First-principles data

Calculations on YScPdGa (Amm2) with r2SCAN yield a reflectance at a wavelength of 450 nm of 47 %, a reflectance at a wavelength of 550 nm of 55 %, a reflectance at a wavelength of 633 nm of 54 % and a reflectance at a wavelength of 650 nm of 54 %. With r2SCAN+U, we obtain for NaMnCrF6 (P321, no. 150) an E_above_hull of 0.0 meV atom⁻¹ and a mass density of 3.49 g cm⁻³. As measured, NaMnCrF6 (P321) has a density of 3.52 g/cm³ (single crystal). With r2SCAN+rVV10, we obtain for K2Dy2PaS6 (C2/m, no. 12) a Pa local moment (4f moments not included) of 0.90 μB. Calculations on BaCaIr2N2 (P-4m2, no. 115) with r2SCAN yield a real part of the dielectric function at 633 nm of -1.8 and an absorptive part ε2 of the complex permittivity for 633 nm light of 4.6. With r2SCAN, we obtain for LiCaOCl (P63mc) a nearest-neighbour Li–O distance of 1.79 Å, a nearest-neighbour Ca–O distance of 2.23 Å and a nearest-neighbour Li–Cl distance of 2.43 Å. With r2SCAN+SOC, we obtain for CaMgNi4 (F-43m) a m_orb(Ni) for M ∥ a of 0.032 μB. With r2SCAN+U, we obtain for CaMn2(P2O7)2 (P1) an elastic stiffness constant C44 of 30.5 GPa, an elastic stiffness constant C55 of 28.0 GPa, an elastic stiffness constant C66 of 39.8 GPa, an elastic stiffness constant C14 of -7.4 GPa, an elastic stiffness constant C15 of -1.9 GPa and an elastic stiffness constant C16 of 16.5 GPa. With r2SCAN, we obtain for Ti8C3P2N3 (P-3m1, no. 164) an imaginary part of the dielectric constant due to interband transitions at 3 eV of 11 and an imaginary part of the dielectric constant due to interband transitions at 5 eV of 9.7. With r2SCAN, we obtain for Mg3NiPd2 (P4/mmm, no. 123) a reflectance at a wavelength of 450 nm of 50 %, a reflectance at a wavelength of 550 nm of 57 %, a reflectance at a wavelength of 633 nm of 66 % and a reflectance at a wavelength of 650 nm of 67 %. With r2SCAN, we obtain for MgIn5 (Cmmm) a cell volume per atom of 25.0 Å³ per atom. With r2SCAN, we obtain for MgZrIrCu (F-43m, no. 216) an imaginary part of the dielectric constant due to interband transitions at 0.5 eV of 51, an imaginary part of the dielectric constant due to interband transitions at 0.75 eV of 49, an imaginary part of the dielectric constant due to interband transitions at 1 eV of 34, an imaginary part of the dielectric constant due to interband transitions at 1.25 eV of 19, an imaginary part of the dielectric constant due to interband transitions at 1.5 eV of 10 and an imaginary part of the dielectric constant due to interband transitions at 2 eV of 12. Calculations on Mg4In5Sn2 (P2/m, no. 10) with r2SCAN yield an unscreened Drude plasma frequency ħω_p of 6.68 eV, a minimum unscreened plasma energy over polarizations of 6.17 eV, a lowest plasmon energy ħω_pl of 11.91 eV, a plasmonic quality factor −ε1/ε2 at 633 nm of 1.8, a solar absorptance αs (opaque) of 15 % and a luminous transmittance of a 10 nm thick film of 19 %.